First-principles data

The (111) surface of Ni2B (Fm-3m) (8.3 Å film) was studied in vdW-DF2 (remark: doubtful: it includes the strain energy of another functional's geometry), where its surface energy σ equals 1.38 J/m2. Within HISS, the (010) surface of ThZrTiO6 (Cm) (5.8 Å film) (remark: doubtful: it includes the strain energy of another functional's geometry) is found to have a surface energy σ of 1.14 J/m2. Within HISS, a (100)-oriented tetragonal SrCuPtGe$_2$ surface (I$\bar{4}$m2) (6.4 Å film) (remark: doubtful: it includes the strain energy of another functional's geometry) is found to have a surface energy σ of 0.97 J/m2. a (100)-oriented tetragonal ZrNi$_2$Cu surface (I4/mmm) (3.8 Å film) was studied in DFT (LDA) (remark: doubtful: it includes the strain energy of another functional's geometry), where its surface energy σ equals 2.29 J/m2. Within EAM (force field), a (100)-oriented monoclinic Co$_3$Ag$_2$Al surface (C2/m) (8.1 Å film) is found to have a surface energy σ of 1.47 J/m2. a (110)-oriented tetragonal CaMgAu$_2$ surface (P4/mmm) (9.7 Å film) was studied in r2SCAN+SOC (remark: doubtful: it includes the strain energy of another functional's geometry), where its surface energy σ equals 0.73 J/m2. a (110)-oriented L10 VPt surface (13.2 Å film) was studied in MEAM (force field), where its surface energy σ equals 2.77 J/m2. a (100)-oriented tetragonal TaRuO$_4$ surface (I4$_1$md) (10.2 Å film) was studied in hybrid DFT (HSE06) (remark: doubtful: it includes the strain energy of another functional's geometry), where its surface energy σ equals 1.25 J/m2.